Relaxed structures from a DFT study of these cases:
- an N dangling bond (backed by two Ga and one Al) with added F near the interface of Si3N4 on the polar faces of Al0.25Ga0.75N
- an N dangling bond (backed by two Ga and one Al) near the interface of Si3N4 on the polar faces of Al0.25Ga0.75N

They can include metastable forms and reference structures, such as a clean host or a free molecule. Learned potentials proposed many of the starting structures, and made any amorphous part.

A periodic cell (Al20FGa55H20N146Si50, charge -1, net moment 1 μB), relaxed in HSE06:
292
Lattice="11.4786 0 0 -0.4415 11.4701 0 -0.3003 -0.2072 23.7841" pbc="T T T"
N 0.02 6.619 0.535
N 7.516 10.411 0.615
N 10.115 1.264 0.667
N 9.149 4.408 0.702
N 6.953 2.003 0.847
N 3.788 2.723 0.838
N 0.742 3.52 0.847
N 6.058 5.022 0.769
N 4.242 11.091 0.799
N 8.293 7.352 0.91
N 5.212 8.051 0.893
N 2.087 8.908 0.866
N 10.543 9.654 0.904
N 1.601 0.434 1.049
N 3.077 5.814 0.98
Ga 6.57 0.236 1.289
Ga 8.717 2.483 1.273
Al 9.213 10.983 1.307
Al 0.347 1.688 1.416
Ga 5.64 3.187 1.411
Ga 10.931 4.852 1.399
Ga 1.761 7.055 1.38
Ga 10.129 7.837 1.351
Ga 6.988 8.7 1.399
Ga 3.332 0.912 1.474
Ga 2.544 4.101 1.465
Ga 7.803 5.558 1.455
Al 4.746 6.277 1.451
Ga 3.872 9.333 1.501
Al 0.809 10.199 1.471
N 9.184 10.924 3.235
N 6.522 0.178 3.291
N 0.333 1.767 3.331
N 8.753 2.528 3.296
N 10.939 4.846 3.319
N 10.078 7.831 3.306
N 3.478 0.964 3.416
N 5.626 3.324 3.372
N 2.549 4.061 3.419
N 7.797 5.548 3.377
N 4.809 6.332 3.374
N 1.707 7.115 3.382
N 6.932 8.632 3.351
N 3.872 9.319 3.425
N 0.838 10.075 3.373
Ga 1.666 0.452 3.928
Ga 10.058 1.24 3.939
Ga 6.966 1.995 3.892
Al 3.022 5.835 3.918
Ga 8.292 7.355 3.947
Ga 10.512 9.646 3.93
Ga 7.425 10.426 3.948
Ga 3.876 2.764 4.005
Ga 0.779 3.529 3.986
Ga 9.175 4.289 3.964
Al 6.063 5.054 3.978
Ga -0.058 6.603 4.001
Al 5.211 8.088 3.979
Al 2.119 8.853 4.01
Ga 4.345 11.145 4.007
N 1.677 0.46 5.909
N 10.074 1.224 5.903
N 6.96 1.948 5.888
N 3.873 2.754 5.947
N 0.756 3.55 5.942
N 9.232 4.306 5.917
N 6.088 5.043 5.865
N 2.983 5.846 5.853
N 8.308 7.367 5.896
N 5.186 8.132 5.871
N 2.15 8.85 5.911
N 10.513 9.65 5.887
N 7.399 10.451 5.91
N -0.051 6.559 5.953
N 4.358 11.129 5.972
Al 6.53 0.21 6.527
Ga 8.735 2.496 6.502
Ga 5.653 3.254 6.529
Ga 2.552 4.056 6.531
Al 10.963 4.804 6.535
Ga 7.853 5.565 6.494
Ga 4.759 6.326 6.508
Al 1.705 7.093 6.495
Ga 10.088 7.874 6.528
Ga 6.958 8.647 6.503
Al 3.886 9.366 6.511
Ga 0.812 10.145 6.547
Ga 9.187 10.915 6.54
Ga 3.44 0.96 6.561
Ga 0.364 1.737 6.557
N 6.524 0.213 8.435
N 10.976 4.792 8.431
N 7.811 5.558 8.434
N 1.712 7.093 8.387
N 6.932 8.626 8.449
N 3.913 9.328 8.408
N 3.412 0.997 8.529
N 0.401 1.701 8.533
N 8.739 2.502 8.452
N 5.619 3.284 8.492
N 2.598 4.01 8.493
N 4.813 6.318 8.474
N 10.088 7.909 8.475
N 0.831 10.187 8.524
N 9.194 10.912 8.496
Ga 9.18 4.311 9.027
Ga -0.055 6.605 9.03
Ga 8.298 7.36 9.021
Al 5.21 8.09 9.031
Ga 10.07 1.235 9.105
Ga 6.965 1.996 9.091
Al 3.885 2.756 9.104
Ga 0.83 3.516 9.135
Al 6.092 5.034 9.051
Ga 3.011 5.816 9.096
Ga 2.144 8.856 9.107
Ga 7.412 10.408 9.088
Ga 4.3 11.131 9.068
Al 1.703 0.451 9.165
Ga 10.543 9.691 9.191
N 6.117 5.001 10.948
N 8.331 7.381 10.93
N 5.203 8.086 10.919
N 3.892 2.763 11.005
N 9.182 4.316 10.952
N 2.957 5.844 11.044
N -0.03 6.644 10.955
N 4.258 11.044 11.011
N 1.673 0.449 11.087
N 10.054 1.295 11.05
N 7.025 1.977 11.062
N 0.811 3.499 11.133
N 2.171 8.803 11.076
N 7.418 10.41 11.052
N 10.545 9.752 11.214
Ga 10.956 4.866 11.528
Ga 6.455 0.166 11.607
Al 0.341 1.707 11.643
Al 8.772 2.581 11.572
Ga 5.658 3.226 11.631
Ga 7.849 5.621 11.591
Ga 4.775 6.276 11.568
Ga 10.085 7.899 11.615
Ga 6.973 8.595 11.574
Al 3.918 9.262 11.609
Ga 3.461 0.963 11.708
Al 1.658 7.072 11.681
Ga 2.598 4.059 11.789
Ga 9.119 11.027 11.76
Ga 0.936 10.114 11.866
H 0.222 1.513 13.221
H 3.675 1.108 13.285
N 6.101 0.027 13.444
N 8.923 2.95 13.375
N 10.788 5.198 13.456
N 8.07 5.773 13.507
N 5.017 6.112 13.463
N 9.978 7.811 13.508
N 6.975 8.286 13.462
N 1.381 7.151 13.554
N 4.056 8.685 13.561
N 5.579 3.137 13.734
N 2.959 4.289 13.662
N 9.017 -0.001 13.806
N 1.585 9.823 13.802
H 6.553 3.39 13.934
H -0.023 4.535 13.877
Si 9.144 4.565 13.933
Si 8.383 7.417 14.03
H 4.252 9.618 13.954
Si -0.226 6.839 14.125
Si 5.49 7.622 14.063
Si 4.561 4.657 14.218
H 0.473 2.662 14.305
Si 2.382 8.338 14.321
H 9.327 10.984 14.354
Si 5.63 1.355 14.482
Si 6.96 11.186 14.513
Si 8.848 1.725 14.555
N 0.574 3.402 15.008
Si 2.192 3.917 15.135
Si 0.912 10.601 15.096
N 7.28 1.39 15.165
N 1.55 0.803 15.351
N 10.686 10.648 15.488
N 9.206 4.311 15.598
N 10.126 1.845 15.719
N 3.394 2.755 15.704
N 8.449 7.86 15.739
N 4.679 0.486 15.789
N 5.689 7.674 15.773
N 6.597 10.191 15.827
N 4.719 4.849 15.944
N -0.393 6.789 15.874
Si 10.63 3.462 16.02
N 2.808 8.043 16.011
Si -0.083 0.805 16.095
Si 3.037 1.192 16.133
H 9.05 5.105 16.202
N 1.957 5.259 16.272
Si 7.031 8.604 16.354
N 1.274 10.015 16.731
Si 4.568 3.354 16.837
Si 9.8 7.586 16.763
Si 4.37 7.943 16.766
Si 5.281 10.877 16.826
H 6.451 2.058 16.967
Si 0.492 5.756 17.016
Si 3.459 5.403 17.063
Si -0.381 10.205 17.125
Si 2.498 9.17 17.448
N 4.225 9.589 17.381
N 11.067 4.234 17.457
N 5.714 2.374 17.597
H 6.799 6.056 17.687
N -0.151 0.325 17.797
N 2.581 1.377 17.765
N 10.292 8.922 17.783
N 9.39 6.443 17.963
N 4.062 6.71 17.965
N 6.809 0.111 18.107
N 3.541 4.017 18.058
N 7.051 8.777 18.075
H 2.006 0.655 18.17
H 8.733 2.179 18.26
N 0.586 6.753 18.453
Si 7.91 5.998 18.649
N 9.589 2.229 18.801
Si 2.735 2.735 18.784
Si 10.031 3.899 18.876
Si 7.327 10.364 18.88
Si 5.85 1.294 19.06
Si 10.339 0.741 19.194
N 8.341 4.445 19.206
N 2.095 8.853 19.176
Si 10.556 6.52 19.253
N 8.968 10.706 19.322
Si 10.075 9.334 19.477
Si 6.479 8.132 19.645
Si 4.267 6.278 19.694
N 1.417 3.085 19.824
Si 1.596 7.281 19.787
N 4.997 -0.108 19.881
N 3.941 2.221 19.887
N 10.922 4.963 19.927
N 5.418 4.887 20.047
N 2.553 5.879 20.132
N 7.464 6.824 20.117
N 9.851 7.803 20.189
N 4.87 7.9 20.177
N 2.137 0.342 20.317
N 6.434 2.472 20.274
Si 7.107 4.056 20.312
N 6.659 9.697 20.334
N -0.044 9.915 20.395
Si 1.69 10.085 20.403
Si 1.139 4.672 20.469
Si 4.914 3.341 20.633
Si 3.763 0.697 20.666
Si 4.823 9.731 20.733
N 10.971 1.107 20.772
Si 1.102 1.631 20.829
H -0.409 10.716 20.918
Si 8.661 7.29 21.299
H 0.124 8.221 21.345
N 0.661 7.356 21.389
N 3.068 9.889 21.532
H 7.623 0.911 21.721
N 8.332 0.289 22.104
N 7.336 4.318 22.054
N 0.754 4.814 22.183
N 9.524 6.004 22.215
N 7.988 8.657 22.167
N 4.006 0.939 22.345
N 4.467 3.624 22.267
Si 9.875 1.052 22.448
N 1.624 2.277 22.372
N 10.11 2.962 22.441
H 5.434 6.117 22.395
N 5.396 10.124 22.364
Si -0.181 6.222 22.495
Si 7.135 10.183 22.516
Si 8.951 4.328 22.715
F 10.313 11.131 22.687
Si 5.737 4.73 22.798
Si 3.915 10.816 22.838
Si 3.358 2.405 22.902
Si 0.331 3.321 22.896
H 1.843 8.704 23.629
H 7.954 7.165 23.678
H 4.884 7.89 23.657
H 10.294 9.51 23.672

A periodic cell (Al20FGa55H20N146Si50, charge -1, net moment 1 μB), relaxed in HSE06:
292
Lattice="11.4786 0 0 -0.4415 11.4701 0 -0.3003 -0.2072 23.7841" pbc="T T T"
N 0.022 6.622 0.529
N 7.499 10.396 0.602
N 10.082 1.26 0.697
N 9.146 4.399 0.699
N 6.939 1.996 0.844
N 3.787 2.722 0.832
N 0.735 3.524 0.849
N 6.056 5.021 0.767
N 4.231 11.083 0.786
N 5.201 8.047 0.898
N 2.082 8.914 0.851
N 10.527 9.667 0.883
N 3.075 5.813 0.983
N 8.291 7.365 0.97
N 1.597 0.457 1.149
Ga 6.599 0.214 1.264
Ga 8.692 2.497 1.273
Ga 10.06 7.826 1.335
Al 9.169 10.973 1.309
Al 0.254 1.76 1.438
Ga 5.656 3.204 1.411
Ga 10.915 4.876 1.392
Ga 7.819 5.627 1.421
Al 4.75 6.275 1.449
Ga 1.75 7.047 1.376
Ga 7.012 8.661 1.403
Ga 3.429 0.936 1.49
Ga 2.542 4.104 1.466
Ga 3.88 9.321 1.498
Al 0.77 10.117 1.476
N 9.175 10.92 3.241
N 6.513 0.182 3.284
N 0.343 1.75 3.326
N 8.752 2.524 3.3
N 10.94 4.843 3.316
N 10.104 7.844 3.323
N 3.46 0.96 3.41
N 5.618 3.321 3.372
N 2.546 4.06 3.418
N 7.792 5.529 3.38
N 4.804 6.33 3.376
N 1.708 7.122 3.378
N 6.908 8.644 3.38
N 3.863 9.322 3.422
N 0.839 10.102 3.354
Ga 10.043 1.23 3.941
Ga 6.962 1.992 3.89
Al 3.023 5.839 3.915
Ga 8.289 7.353 3.894
Ga 10.499 9.644 3.937
Ga 1.666 0.455 3.983
Ga 3.876 2.774 4.009
Ga 0.777 3.538 3.987
Ga 9.165 4.293 3.96
Al 6.068 5.055 3.975
Ga -0.059 6.606 4.002
Al 5.207 8.086 3.984
Al 2.119 8.855 4.008
Ga 7.409 10.422 3.951
Ga 4.351 11.137 4.008
N 1.676 0.461 5.928
N 10.075 1.224 5.901
N 6.957 1.948 5.888
N 3.869 2.75 5.946
N 0.754 3.546 5.939
N 9.232 4.304 5.918
N 6.081 5.042 5.866
N 2.977 5.845 5.851
N 8.307 7.368 5.876
N 5.174 8.131 5.877
N 2.142 8.855 5.907
N 10.516 9.656 5.891
N 7.396 10.456 5.915
N -0.05 6.556 5.956
N 4.352 11.132 5.969
Al 6.529 0.211 6.529
Ga 8.731 2.499 6.5
Ga 5.652 3.257 6.529
Ga 2.549 4.057 6.532
Al 10.959 4.804 6.534
Ga 7.852 5.572 6.48
Ga 4.755 6.325 6.508
Al 1.701 7.093 6.495
Ga 10.079 7.87 6.516
Ga 6.959 8.642 6.489
Al 3.882 9.366 6.513
Ga 9.183 10.915 6.542
Ga 3.444 0.962 6.574
Ga 0.356 1.741 6.569
Ga 0.806 10.139 6.564
N 6.519 0.214 8.435
N 10.976 4.791 8.43
N 7.809 5.559 8.426
N 1.711 7.095 8.386
N 6.93 8.626 8.442
N 3.909 9.331 8.409
N 3.41 0.998 8.535
N 0.399 1.701 8.538
N 8.736 2.501 8.451
N 5.615 3.284 8.492
N 2.596 4.009 8.492
N 4.81 6.318 8.473
N 10.085 7.91 8.468
N 0.829 10.187 8.532
N 9.192 10.913 8.497
Ga 9.177 4.313 9.022
Al 6.092 5.036 9.048
Ga -0.058 6.607 9.026
Ga 8.296 7.36 9.015
Al 5.21 8.091 9.027
Ga 10.066 1.235 9.108
Ga 6.963 1.997 9.09
Al 3.884 2.759 9.107
Ga 0.827 3.518 9.138
Ga 3.009 5.817 9.096
Ga 2.143 8.855 9.111
Ga 7.408 10.406 9.085
Ga 4.298 11.13 9.073
Al 1.701 0.452 9.172
Ga 10.538 9.689 9.193
N 9.18 4.318 10.948
N 6.116 5.002 10.946
N 8.331 7.382 10.926
N 5.203 8.087 10.917
N 3.89 2.764 11.007
N 2.956 5.844 11.043
N -0.031 6.645 10.953
N 7.417 10.41 11.049
N 4.256 11.045 11.014
N 1.672 0.45 11.092
N 10.052 1.296 11.051
N 7.023 1.978 11.06
N 0.809 3.5 11.134
N 2.171 8.803 11.077
N 10.544 9.753 11.214
Ga 10.953 4.867 11.527
Ga 6.456 0.166 11.608
Al 0.338 1.709 11.646
Al 8.77 2.583 11.57
Ga 5.658 3.227 11.631
Ga 7.848 5.623 11.59
Ga 4.775 6.277 11.567
Ga 10.082 7.899 11.615
Ga 6.973 8.595 11.573
Al 3.918 9.262 11.612
Ga 3.46 0.964 11.711
Al 1.657 7.071 11.68
Ga 2.597 4.061 11.79
Ga 9.117 11.027 11.76
Ga 0.935 10.112 11.866
H 0.217 1.516 13.223
H 3.679 1.111 13.287
N 6.102 0.025 13.444
N 8.921 2.953 13.372
N 10.786 5.199 13.454
N 8.07 5.775 13.507
N 5.019 6.115 13.462
N 9.978 7.812 13.509
N 6.977 8.288 13.461
N 1.382 7.15 13.554
N 4.059 8.684 13.562
N 5.581 3.139 13.733
N 2.961 4.292 13.661
N 9.017 -0.002 13.802
N 1.591 9.821 13.798
H 6.555 3.392 13.932
H -0.024 4.536 13.874
Si 9.142 4.566 13.932
Si 8.383 7.419 14.033
H 4.252 9.619 13.955
Si -0.226 6.839 14.125
Si 5.493 7.624 14.065
Si 4.563 4.66 14.217
H 0.477 2.664 14.3
Si 2.385 8.335 14.32
H 9.328 10.984 14.349
Si 5.631 1.356 14.48
Si 8.848 1.725 14.549
Si 6.961 11.184 14.513
N 0.577 3.403 15.004
Si 2.194 3.92 15.134
Si 0.918 10.598 15.091
N 7.282 1.391 15.162
N 1.555 0.801 15.343
N 10.691 10.645 15.476
N 9.207 4.309 15.597
N 10.13 1.845 15.708
N 3.395 2.756 15.7
N 8.449 7.859 15.743
N 4.68 0.487 15.785
N 5.693 7.676 15.775
N 6.599 10.191 15.828
N 4.719 4.852 15.942
N -0.392 6.788 15.873
Si 10.633 3.461 16.015
N 2.811 8.042 16.01
Si -0.079 0.804 16.08
Si 3.039 1.193 16.128
H 9.05 5.101 16.204
N 1.96 5.26 16.271
Si 7.033 8.606 16.363
N 1.275 10.014 16.726
Si 4.57 3.357 16.832
Si 9.802 7.582 16.764
Si 4.373 7.944 16.766
Si 5.281 10.879 16.824
H 6.454 2.061 16.963
Si 0.494 5.757 17.015
Si 3.461 5.405 17.064
Si -0.381 10.203 17.115
Si 2.499 9.169 17.445
N 4.225 9.591 17.378
N 11.072 4.232 17.451
N 5.714 2.377 17.591
H 6.805 6.057 17.695
N -0.147 0.326 17.779
N 2.581 1.377 17.76
N 10.295 8.92 17.779
N 9.395 6.441 17.966
N 4.065 6.711 17.965
N 6.805 0.116 18.102
N 3.544 4.016 18.056
N 7.05 8.783 18.084
H 1.997 0.657 18.159
H 8.731 2.19 18.234
N 0.589 6.754 18.451
Si 7.914 6.005 18.66
N 9.584 2.233 18.78
Si 2.746 2.731 18.782
Si 10.036 3.902 18.87
Si 7.321 10.371 18.881
Si 5.843 1.297 19.054
Si 10.335 0.744 19.164
N 8.351 4.451 19.212
N 2.096 8.852 19.173
Si 10.56 6.52 19.258
N 8.97 10.709 19.301
Si 10.073 9.33 19.473
Si 4.281 6.285 19.692
Si 6.504 8.151 19.667
N 1.44 3.08 19.839
Si 1.601 7.278 19.784
N 4.994 -0.114 19.872
N 3.957 2.212 19.879
N 10.943 4.956 19.918
N 5.425 4.887 20.043
N 2.564 5.88 20.129
N 7.475 6.831 20.128
N 9.852 7.802 20.193
N 4.886 7.91 20.172
N 2.139 0.337 20.311
N 6.442 2.469 20.265
Si 7.117 4.052 20.314
N 6.685 9.724 20.357
N -0.051 9.919 20.398
Si 1.687 10.079 20.401
Si 1.153 4.672 20.467
Si 4.923 3.34 20.626
Si 3.764 0.688 20.66
N 10.972 1.101 20.736
Si 4.828 9.73 20.715
Si 1.104 1.622 20.819
H -0.403 10.757 20.871
Si 8.678 7.268 21.328
H 0.116 8.204 21.343
N 0.668 7.347 21.387
H 7.812 0.782 21.542
N 3.065 9.885 21.528
N 8.452 0.2 22.081
N 7.34 4.31 22.053
N 0.779 4.801 22.183
N 9.556 5.955 22.189
N 4.006 0.927 22.343
N 4.47 3.619 22.261
N 8.104 8.563 22.335
Si 9.936 1.063 22.439
N 1.619 2.239 22.392
N 10.128 2.942 22.445
H 5.425 6.111 22.385
N 5.405 10.096 22.352
Si 7.169 10.1 22.409
Si -0.174 6.204 22.493
Si 8.955 4.327 22.716
F 11.07 -0.103 22.801
Si 5.745 4.733 22.799
Si 3.933 10.799 22.822
Si 3.372 2.4 22.892
Si 0.34 3.316 22.893
H 8.093 8.103 23.262
H 1.844 8.689 23.614
H 10.242 9.488 23.647
H 4.893 7.886 23.663

A periodic cell (Al20FGa55H20N146Si50, charge -2), relaxed in HSE06:
292
Lattice="11.4786 0 0 -0.4415 11.4701 0 -0.3003 -0.2072 23.7841" pbc="T T T"
N 0.025 6.615 0.531
N 7.504 10.398 0.607
N 10.105 1.255 0.673
N 9.15 4.399 0.703
N 3.793 2.719 0.837
N 0.743 3.513 0.848
N 6.059 5.018 0.774
N 4.243 11.085 0.795
N 6.953 1.996 0.855
N 5.208 8.045 0.909
N 2.087 8.907 0.875
N 10.544 9.655 0.916
N 3.077 5.811 0.997
N 8.3 7.364 0.976
N 1.605 0.433 1.069
Ga 6.589 0.214 1.272
Ga 8.713 2.49 1.274
Ga 10.073 7.827 1.346
Al 9.194 10.964 1.304
Al 0.342 1.681 1.419
Ga 5.65 3.19 1.412
Ga 10.927 4.857 1.393
Ga 7.824 5.627 1.424
Ga 1.754 7.053 1.381
Ga 7.018 8.658 1.406
Ga 3.34 0.907 1.473
Ga 2.545 4.094 1.464
Al 4.752 6.274 1.454
Ga 3.879 9.327 1.503
Al 0.801 10.193 1.475
N 9.181 10.921 3.243
N 6.521 0.179 3.291
N 0.33 1.765 3.336
N 8.755 2.522 3.301
N 10.942 4.843 3.319
N 10.103 7.836 3.336
N 3.481 0.962 3.42
N 5.624 3.321 3.377
N 2.549 4.055 3.423
N 7.795 5.527 3.386
N 4.81 6.329 3.383
N 1.712 7.112 3.389
N 6.914 8.642 3.387
N 3.869 9.319 3.431
N 0.84 10.075 3.381
Ga 1.667 0.45 3.919
Ga 10.054 1.234 3.936
Ga 6.966 1.991 3.882
Al 3.025 5.832 3.911
Ga 8.293 7.351 3.894
Ga 10.513 9.641 3.931
Ga 7.419 10.423 3.948
Ga 3.878 2.761 4.003
Ga 0.776 3.529 3.982
Ga 9.171 4.29 3.956
Al 6.071 5.051 3.974
Ga -0.054 6.603 4.002
Al 5.21 8.087 3.984
Al 2.118 8.851 4.01
Ga 4.349 11.142 4.003
N 1.679 0.46 5.909
N 10.075 1.222 5.907
N 6.96 1.947 5.89
N 0.757 3.548 5.944
N 9.236 4.302 5.92
N 6.085 5.04 5.87
N 2.982 5.843 5.854
N 8.309 7.365 5.882
N 5.18 8.128 5.881
N 2.149 8.848 5.916
N 10.515 9.653 5.896
N 7.4 10.454 5.919
N 3.873 2.752 5.95
N -0.047 6.554 5.962
N 4.358 11.128 5.976
Al 6.531 0.21 6.524
Ga 8.735 2.496 6.496
Ga 5.654 3.253 6.524
Ga 2.552 4.055 6.525
Al 10.963 4.801 6.532
Ga 7.856 5.569 6.477
Ga 4.758 6.323 6.503
Al 1.705 7.091 6.492
Ga 10.083 7.87 6.512
Ga 6.963 8.641 6.486
Al 3.885 9.364 6.509
Ga 0.811 10.144 6.543
Ga 9.187 10.914 6.537
Ga 3.44 0.958 6.555
Ga 0.364 1.735 6.551
N 6.522 0.214 8.436
N 10.977 4.79 8.433
N 7.811 5.557 8.428
N 1.714 7.092 8.388
N 6.933 8.625 8.444
N 3.913 9.329 8.41
N 3.412 0.997 8.53
N 0.402 1.7 8.534
N 8.739 2.501 8.453
N 5.619 3.283 8.493
N 2.599 4.009 8.493
N 4.813 6.317 8.475
N 10.088 7.908 8.47
N 0.832 10.187 8.526
N 9.195 10.912 8.499
Ga 9.179 4.312 9.018
Al 6.094 5.034 9.044
Ga -0.055 6.606 9.022
Ga 8.299 7.359 9.011
Al 5.213 8.09 9.023
Ga 10.071 1.235 9.1
Ga 6.965 1.996 9.085
Al 3.886 2.756 9.099
Ga 0.83 3.515 9.13
Ga 3.012 5.816 9.091
Ga 2.144 8.856 9.102
Ga 7.411 10.405 9.08
Ga 4.299 11.131 9.064
Al 1.704 0.451 9.161
Ga 10.543 9.689 9.183
N 9.182 4.318 10.948
N 6.118 5.002 10.945
N 8.332 7.381 10.925
N 5.205 8.087 10.915
N 10.055 1.296 11.048
N 3.892 2.764 11.002
N 2.958 5.845 11.042
N -0.029 6.645 10.951
N 7.419 10.41 11.048
N 4.258 11.045 11.01
N 1.674 0.45 11.086
N 7.026 1.978 11.06
N 0.811 3.499 11.132
N 2.172 8.803 11.074
N 10.546 9.752 11.212
Ga 10.956 4.867 11.522
Ga 6.457 0.166 11.603
Al 0.342 1.708 11.639
Al 8.773 2.582 11.566
Ga 5.659 3.227 11.626
Ga 7.85 5.623 11.586
Ga 4.777 6.277 11.562
Ga 10.085 7.899 11.61
Ga 6.975 8.595 11.568
Al 3.919 9.263 11.604
Ga 3.462 0.964 11.705
Al 1.658 7.072 11.677
Ga 2.599 4.06 11.785
Ga 9.12 11.027 11.752
Ga 0.937 10.114 11.861
H 0.223 1.516 13.217
H 3.679 1.111 13.282
N 6.103 0.028 13.44
N 8.923 2.953 13.369
N 10.788 5.2 13.452
N 8.071 5.775 13.504
N 5.019 6.117 13.458
N 9.978 7.812 13.505
N 6.977 8.287 13.457
N 1.381 7.153 13.551
N 4.058 8.686 13.557
N 5.579 3.141 13.73
N 2.958 4.295 13.658
N 9.018 0 13.801
N 1.589 9.823 13.798
H 6.553 3.394 13.929
H -0.023 4.537 13.873
Si 9.145 4.567 13.929
Si 8.383 7.419 14.03
H 4.252 9.62 13.95
Si -0.226 6.841 14.124
Si 5.492 7.626 14.061
Si 4.561 4.662 14.213
H 0.477 2.665 14.301
Si 2.384 8.338 14.319
H 9.328 10.987 14.348
Si 5.632 1.358 14.478
Si 8.85 1.727 14.547
Si 6.961 11.188 14.51
N 0.575 3.405 15.003
Si 2.192 3.924 15.133
Si 0.916 10.6 15.091
N 7.282 1.394 15.158
N 1.553 0.803 15.342
N 10.689 10.648 15.478
N 9.206 4.31 15.593
N 10.131 1.847 15.706
N 3.394 2.759 15.695
N 8.449 7.861 15.739
N 4.68 0.49 15.782
N 5.692 7.68 15.771
N 6.598 10.194 15.823
N 4.717 4.855 15.937
N -0.395 6.79 15.871
Si 10.632 3.463 16.016
N 2.81 8.044 16.006
Si -0.081 0.806 16.086
Si 3.039 1.196 16.126
H 9.047 5.101 16.201
N 1.956 5.264 16.269
Si 7.033 8.609 16.36
N 1.274 10.014 16.725
Si 4.569 3.361 16.829
Si 9.8 7.585 16.766
Si 4.372 7.946 16.764
Si 5.283 10.883 16.825
H 6.456 2.066 16.962
Si 0.491 5.76 17.018
Si 3.459 5.408 17.062
Si -0.382 10.207 17.119
N 11.069 4.236 17.45
Si 2.498 9.171 17.447
N 4.224 9.594 17.371
N 5.715 2.384 17.586
H 6.806 6.061 17.695
N -0.15 0.329 17.782
N 2.585 1.381 17.756
N 10.291 8.924 17.778
N 3.543 4.019 18.049
N 9.393 6.445 17.967
N 4.064 6.714 17.961
N 6.803 0.123 18.098
N 7.05 8.787 18.077
H 2.019 0.655 18.17
H 8.715 2.189 18.272
N 0.586 6.76 18.449
Si 7.912 6.009 18.663
N 9.59 2.236 18.782
Si 2.747 2.735 18.782
Si 10.034 3.904 18.874
Si 7.317 10.376 18.883
Si 5.835 1.304 19.056
Si 10.341 0.748 19.183
N 8.348 4.453 19.211
N 2.097 8.854 19.17
Si 10.558 6.526 19.264
N 8.968 10.713 19.305
Si 10.071 9.336 19.475
Si 4.279 6.286 19.693
Si 6.496 8.154 19.662
N 1.437 3.087 19.823
Si 1.598 7.281 19.786
N 4.994 -0.109 19.868
N 3.964 2.214 19.871
N 10.94 4.961 19.915
N 5.422 4.889 20.038
N 2.562 5.883 20.125
N 7.472 6.837 20.127
N 9.845 7.809 20.193
N 4.88 7.909 20.167
N 2.143 0.345 20.305
N 6.442 2.474 20.265
Si 7.115 4.057 20.318
N 6.67 9.724 20.344
N -0.044 9.922 20.382
Si 1.69 10.087 20.399
Si 1.149 4.671 20.47
Si 4.922 3.344 20.632
Si 3.767 0.691 20.665
N 10.981 1.11 20.746
Si 4.828 9.738 20.718
Si 1.107 1.63 20.822
H -0.406 10.733 20.895
Si 8.671 7.278 21.333
H 0.118 8.209 21.342
N 0.662 7.347 21.381
N 3.067 9.893 21.521
H 7.674 0.856 21.673
N 8.374 0.242 22.087
N 7.339 4.313 22.055
N 0.768 4.803 22.181
N 9.55 5.965 22.189
N 4.017 0.933 22.341
N 4.471 3.621 22.263
N 8.091 8.578 22.333
N 1.631 2.267 22.368
N 10.118 2.945 22.443
H 5.431 6.109 22.39
N 5.397 10.098 22.354
Si 7.156 10.118 22.441
Si 9.883 1.046 22.476
Si -0.177 6.206 22.5
Si 8.958 4.328 22.721
F 10.403 11.187 22.704
Si 5.745 4.731 22.809
Si 3.926 10.804 22.835
Si 3.367 2.398 22.902
Si 0.338 3.31 22.896
H 8.103 8.125 23.264
H 1.841 8.704 23.638
H 4.896 7.885 23.673
H 10.276 9.493 23.683
